Calculated properties

Compound; Space group; Theory; Result
alpha-MgAgSb; -; r2SCAN+rVV10; calculated smallest direct gap 0.67 eV
BaMn2SbP; I4mm; r2SCANh; "calculated smallest direct gap 1.02 eV; density 5.28 g/cm³"
trigonal calcium manganese zinc phosphide CaMnZnP2; P3m1, trigonal; DFT-HSE06; calculated smallest direct gap 1.52 eV
orthorhombic iron gallium sulfide FeGa2S5; Pnnm, orthorhombic; r2SCAN+rVV10; calculated smallest direct gap 0.60 eV
rhombohedral Na2B6Se3; R-3c, rhombohedral; DFT-HSE06; calculated smallest direct gap 2.59 eV
monoclinic lanthanum yttrium oxide LaYO3; Cm, monoclinic; DFT-HSE06; "calculated smallest direct gap 5.28 eV; bandgap calculated with spin–orbit coupling (SOC) 5.06 eV"
tetragonal Li2Be4SiP2; I4/mmm, tetragonal; DFT-HSE06; calculated smallest direct gap 0.80 eV
orthorhombic ZnGe2(NH3)2(CH3)2S4; I2_12_12_1, orthorhombic; DFT-HSE06; "calculated smallest direct gap 4.07 eV; density 1.36 g/cm³; E_compound − E_competing phases 20 meV/atom"